Computed values

HSE06-D3(BJ)//r2SCAN+rVV10 gives tricarbonyl(trimethylenemethane)ruthenium adsorbed on methylated amorphous SiO2 with 2.8 Si-CH3/nm² and 1.4 OH/nm² (model of SiOCH) (lateral cell area: 1.45 nm²) (remark: not checked against measurements; one patch of a glass that a learned potential made; the slab may have a lower form) a molecular adsorption energy (negative if bound) of -0.70 eV.
harmonic transition-state theory on r2SCAN+rVV10//rev-vdW-DF2 predicts that the reaction Hf(N(CH3)2)(NH3)* → Hf(NH3)* + N(CH3)2* on Hf/N-terminated HfN(100) (remark: the same calculation in rev-vdW-DF2 missed its lab check on barriers; the program warned about an electronic state) has a log10 of the forward rate constant in s⁻¹ (200 °C) of -0.5, a log10 of the forward rate constant in s⁻¹ (300 °C) of 1.8, a log10 of the forward rate constant in s⁻¹ (400 °C) of 3.5 and a log10 of the backward rate constant in s⁻¹ (300 °C, per site at unit coverages) of 7.6.
HSE06 gives a substitutional C impurity at the N site neighboring a substitutional C impurity at the N site (CN–CN) in sinoite (Si2N2O) (charge +1, spin 1/2, about C1 symmetry, nucleus: O with 2 Si at 1.59 to 1.63 Å, 2.77 Å from the atom with the most spin) (remark: this charge is never the stable one) an isotropic ¹⁷O hyperfine coupling a of -26.3 MHz, an axial ¹⁷O hyperfine coupling b (A∥ = a + 2b) of -3.84 MHz, a quadrupole coupling eQVzz/h of ¹⁷O of -4.88 MHz, a field-gradient asymmetry η of 0.22, a net spin on the atom (in its Voronoi cell) of 0.026 electrons and a net s spin on the atom (in its PAW sphere) of 0.003 electrons.
HSE06 on r2SCAN geometries gives a Zn atom (bonded to 4 O; 2.71 Å from the defect) at an O vacancy (charge +2; the missing O was bonded to 2 In and 2 Zn; nearest metals Zn at 2.2 Å, In at 2.4 Å, In at 2.5 Å, Zn at 2.7 Å and Ga at 3.4 Å) in amorphous In-Ga-Zn-O (In:Ga:Zn = 3:1:1) (remark: such values missed their lab check; a learned potential made the glass) a quadrupole coupling C_Q of ⁶⁷Zn of 27.7 MHz.
r2SCAN+rVV10 predicts that one H2 molecule in amorphous phase of Si3N4 (diffusion bottleneck of a single cell, in an Si5N5 ring, centered 1.87 Å from the closest atom of the guest-free glass, closest contact d(H–N) = 1.94 Å) (remark: a learned potential made the glass; for the intact gas, which may also react with the glass) has a length of the hop over the barrier of 3.4 Å, a largest net move of an atom of the glass in the hop over the barrier of 0.1 Å, a barrier of that single hop from its shallower side (at coarser settings) of 0.82 eV and a barrier of that single hop from its deeper side (at coarser settings) of 1.58 eV.
r2SCAN predicts that an O atom (bonded to 1 In, 1 Ga and 1 Zn; 3.21 Å from the defect) at an O vacancy (charge 0; the missing O was bonded to 3 In; nearest metals In at 1.7 Å, In at 1.8 Å, In at 2.1 Å, Zn at 3.1 Å and In at 3.2 Å) in amorphous InGaZnO4 (remark: such values missed their lab check; a learned potential made the glass) has a quadrupole coupling C_Q of ¹⁷O of 4.56 MHz and a field-gradient asymmetry η of 0.12.
rev-vdW-DF2 predicts that MoS2 with 4 layers in the bottom-to-top sequence AbA, CaC, AcA, CbC (bottom-up stacking notation, uppercase anions) (remark: not checked against measurements) has a mean electrostatic potential at layer 2's atoms minus layer 1's (from the bottom) of 69.9 mV, a mean electrostatic potential at layer 3's atoms minus layer 2's (from the bottom) of 0.0 mV and a mean electrostatic potential at layer 4's atoms minus layer 3's (from the bottom) of -69.9 mV.
RPBE//rev-vdW-DF2 gives MoO2I2 adsorbed on the Si-terminated Mo3Si(110) surface (remark: the same calculation in rev-vdW-DF2 missed its lab check on binding energies) a harmonic free energy of adsorption at 10 Pa (200 °C) of -0.27 eV, a harmonic free energy of adsorption at 10 Pa (300 °C) of 0.04 eV and a harmonic free energy of adsorption at 10 Pa (400 °C) of 0.34 eV.
optB88-vdW//rev-vdW-DF2 gives the transfer of one N(CH3)2 group from adsorbed Al(N(CH3)2)2Br to the Al-terminated γ-TiAl(110) surface (leaving adsorbed Al(N(CH3)2)Br) (remark: this method puts whole depositions too far uphill) a reaction energy (each species adsorbed separately) of 0.13 eV.
scalar-relativistic r2SCAN gives an isolated neutral Zn–I atom pair (lowest electronic state found, unrestricted calculation) a net number of unpaired spins (0.7 Å apart) of 1, a net number of unpaired spins (0.8 Å apart) of 1, a net number of unpaired spins (0.9 Å apart) of 1, a net number of unpaired spins (1 Å apart) of 1, a net number of unpaired spins (1.1 Å apart) of 1 and a net number of unpaired spins (1.2 Å apart) of 1.
HSE06 on r2SCAN geometries gives C [Fd-3m] (in tension along [111], other stresses relaxed) (remark: the same calculation in r2SCAN missed its lab check) an ideal tensile strength (estimated at r2SCAN's peak strain) of 97.3 GPa.
r2SCAN+rVV10//rev-vdW-DF2 predicts that the reaction cyclo[C(CH2CH3)(O)CCCHCH]* → CH3CH2C(C)(O)CHCHC* on Rh(211) (remark: the same calculation in rev-vdW-DF2 missed its lab check; the slab's lower magnetic state isn't used) has an activation barrier from the adsorbed reactant of 0.49 eV.
ωB97M-V//ωB97X-D3(BJ) predicts that the gas-phase dissociation WFCl4 → WCl4 + F (remark: not checked against measurements) has a bond dissociation energy at 0 K of 4.23 eV.
ωB97M-V/C-PCM//B3LYP-D4 predicts that the aqueous cleavage of the Ge-O bond of Ge(OH)2F-OSiH3 (a cluster model of SiGe's oxide) by H2O2 (keeping its O-O bond) (3 added explicit waters, c(etchant) = 1 mol/L, along the associative path) (remark: this method missed its lab check) has a Gibbs energy of the product complex relative to the separated reactants (25 °C) of 34.6 kJ/mol.
r2SCAN gives Zr interstitial migration in anatase TiO2 [I41/amd] (path: the lowest for long-range travel, charge +4) (remark: not checked against measurements) a migration barrier of 2.06 eV, a migration volume (positive if pressure raises the barrier) of -2.9 Å³, a slope of the migration barrier with tensile biaxial strain in the (001) plane of 36 meV/%, a slope of the migration barrier with tensile strain under uniaxial stress along [100] (minimum over orientations) of -111 meV/% and a slope of the migration barrier with tensile strain under uniaxial stress along [100] (maximum over orientations) of 140 meV/%.
rev-vdW-DF2 with spin-orbit coupling gives a stack of MoS2, MoS2 and WS2 (bottom to top) in AbA BcB AbA stacking (atomic planes listed from the bottom, A/B/C for anions, layers strained to share one in-plane unit cell) (remark: not checked against measurements) a calculated band gap of 1.0 eV.
r2SCAN + T-matrix and Boltzmann transport predicts that a substitutional Pt impurity at the Al site (PtAl) in wurtzite AlN [P63mc] (defect charge -3, Pt in a relaxed off-site position, scattering by free carriers excluded, 1e20 defects per cm³, mean over crystal directions) (remark: this method missed its lab check on dopants that give free carriers) has a lattice thermal conductivity at 300 K (with only the defect's mass change) of 120 W/(m K).
HSE06 predicts that As on Se's site in free-standing monolayer 1T-ZrSe2 (remark: a shallow level, mostly set by the cell's size; depends on the cell's size; one charge is never the lowest in HSE06 (negative U); such values missed their lab check) has a transition level above valence band (0/-1) of 0.23 eV, a transition level below conduction band (0/-1) of 0.98 eV and a transition level relative to the vacuum level (0/-1) of -5.95 eV.
ωB97M-V//ωB97X-D3(BJ) gives the gas-phase dissociative electron attachment e⁻ + ZrF2(NMe2) → ZrF2 + NMe2⁻ (remark: not checked against measurements; a ground state's spin is unsure) a thermochemical threshold energy at 0 K of 3.65 eV.
r2SCAN gives an In atom (with a share of the trapped electrons; neighbours O at 2.09, 2.16, 2.24 and 2.26 Å; nearest metal In at 3.11 Å; 2.04 Å from the defect) at an O vacancy (charge 0; the missing O was bonded to 3 In; nearest metals In at 1.7 Å, In at 2.0 Å, In at 2.6 Å, In at 3.8 Å and In at 3.8 Å) in In2O3 (amorphous) (remark: not checked against measurements; a learned potential made the glass; it may ionize in a larger cell; with the core hole its sign may differ) an initial-state In 1s binding-energy shift (relative to its element's mean in the defect-free film) of 0.40 eV and an initial-state In 1s binding-energy shift (relative to the same atom without the defect) of 0.30 eV.
scalar-relativistic MP2 gives an isolated neutral Rh–Hf atom pair (vs. Ecm, classical scattering on the repulsive part of V(r), lowest state found) (remark: not checked against measurements; less sure, as one determinant describes the pair poorly; far from CCSD(T), as second order isn't enough) a momentum-transfer cross section (at 100 eV) of 4.60 Å², a momentum-transfer cross section (at 300 eV) of 3.16 Å², a momentum-transfer cross section (at 1000 eV) of 1.90 Å² and a momentum-transfer cross section (at 3000 eV) of 1.08 Å².
ωB97M-V without VV10//ωB97X-D3(BJ) gives gaseous CF2CFCF2 (name: pentafluoroallyl radical) a dipole moment of 0.33 D.
r2SCAN+rVV10 gives an isolated Al2O3(001) slab of 6 cation layers built from the θ phase (C2/m) (indexed on a 11.8 × 2.9 × 5.6 Å cell, 2×1 cell, with 1 × (O replaced by 2 F) on each face per 34 Å² cell) (remark: the same calculation in HSE06 missed its lab check; the k-mesh can miss a band edge) an ionisation energy (from the bulk band edge, mean of both faces) of 8.59 eV.
r2SCAN gives an interstitial N atom neighboring an interstitial H atom (N_{i}–H_{i}) in monoclinic HfO2 (lowest formation energy configuration for each q) (remark: the pair may not be bound; the supercell may bias an open shell's anisotropy; not checked against measurements) a lowest principal value of the elastic dipole (positive if it expands the crystal) (charge +3, Fermi level at the valence band top) of 3.5 eV, a middle principal value of the elastic dipole (positive if it expands the crystal) (charge +3, Fermi level at the valence band top) of 11.8 eV and a highest principal value of the elastic dipole (positive if it expands the crystal) (charge +3, Fermi level at the valence band top) of 16.7 eV.
rev-vdW-DF2//r2SCAN+rVV10 predicts that the reaction Hf(OtBu)4 → C16H35HfO4* + H* (by C-H scission; Hf(OtBu)4 = tetrakis(tert-butoxo)hafnium) at a full inhibitor layer of butylphosphonic acid (bound by BuPO3H2 → PC4H10O3* + ½ H2; 5.7 per nm²) on clean (0001) surface of ruthenium (lateral cell area: 1.57 nm²) (remark: not checked against measurements; a surface atom is drawn up, over an unknown barrier; from a constrained structure, not a true saddle; its electronic state is in doubt; the reference layer relaxed to a lower form) has a transition-state energy (relative to the separated reactants) of 8.58 eV, an activation barrier (from the adsorbed state) of 9.25 eV and a shift of the transition-state energy by the inhibitor (inhibited less uninhibited surface, each at its best site) of 10.13 eV.
r2SCAN+rVV10 gives a top Hf atom (originally bonded to 6 O) carrying 2 OCH3 (the surface has 2 H on its O atoms) on pristine monoclinic HfO2(-111) (lateral cell area of 1.31 nm²) a Bader charge of the Hf atom of 2.73 e, a total Bader charge of the ligands of -1.43 e, an outward displacement of the Hf atom of -0.02 Å, a length of the Hf atom's shortest bond to the surface of 2.02 Å and a number of the Hf atom's remaining bonds to the surface of 5.
PBE0-D3(BJ)/SMD//B3LYP-D4 with no outer waters predicts that the aqueous conversion of [Sn(C2H4O2)(OH)(H2O)2]⁺ (distorted seesaw, singlet, ligand bound by 1 carboxyl O, protonated at carboxyl O) to [Sn(C2H3O2)(H2O)2]⁺ (pyramidal, with the ion at the apex, singlet, ligand bound by 2 carboxyl O) (balanced by liquid water; ligand, in any protonation state: acetate) (remark: not checked against measurements) has a standard Gibbs energy change at 25 °C of -7.9 kJ/mol.
BEEF-vdW + harmonic transition-state theory on rescaled rev-vdW-DF2 geometries and vibrations predicts that inward diffusion of H at the Cu(110) surface (1.8 H atoms/nm², from its most stable site up to 2.15 Å deep to that 2.15 to 4.3 Å deep, no tunneling) has a log10 of the rate constant in s⁻¹ (200 °C) of 8.5, a log10 of the rate constant in s⁻¹ (300 °C) of 9.2 and a log10 of the rate constant in s⁻¹ (400 °C) of 9.8.
harmonic transition-state theory on rev-vdW-DF2 gives the reaction CH3CH* + O* → CH2CH* + OH* on Mo(111) (remark: this method missed its lab check on barriers) a log10 of the forward rate constant in s⁻¹ (200 °C, per site at unit coverages) of 3.0, a log10 of the forward rate constant in s⁻¹ (300 °C, per site at unit coverages) of 4.5, a log10 of the forward rate constant in s⁻¹ (400 °C, per site at unit coverages) of 5.6 and a log10 of the backward rate constant in s⁻¹ (300 °C, per site at unit coverages) of 6.8.
RPBE//rev-vdW-DF2 predicts that cyclo-CH2CH2CH2CH2CHCH/TiN(100) (N/Ti termination) (remark: the same calculation in rev-vdW-DF2 missed its lab check) has an adsorption energy (negative if bound) of 0.32 eV and a formation energy (against CH4(g) and H2(g)) of 6.34 eV.
HSE06 on r2SCAN+rVV10 geometries gives polar o-Hf0.5Zr0.5O2 with 3.12% of the cations replaced by Ca and 1.56% of the O sites left vacant as compensation (Zr16Hf15CaO63 SQS (one configuration), (111) film strained biaxially by -2%, collective polarization reversal, o-t-o path) (remark: the tetragonal structure is distorted) a calculated band gap (at the transition state) of 5.4 eV.
transition-state theory on rev-vdW-DF2//r2SCAN+rVV10 gives the reaction O-H* + Ru(EtCp)2 → O-Ru(EtCp)* + EtCpH (Ru(EtCp)2 = bis(ethylcyclopentadienyl)ruthenium) at a full inhibitor layer of trimethoxy(propyl)silane (bound by Si(nPr)(OMe)3 + H* → SiC5H13O2* + CH4O; 2.3 per nm²) on hydroxylated (-111) surface of monoclinic ZrO2, with 4.5 bridging OH groups per nm² (surface cell area 1.33 nm², p = 10 Pa) (remark: not checked against measurements; from a constrained structure, not a true saddle; with estimated vibrations) a Arrhenius activation energy of the reaction from the adsorbed state (250 °C) of 4.80 eV, a log10 of the rate constant of the reaction from the adsorbed state in s⁻¹ (250 °C) of -33.7 and a log10 of the reaction probability per collision (250 °C) of -47.6.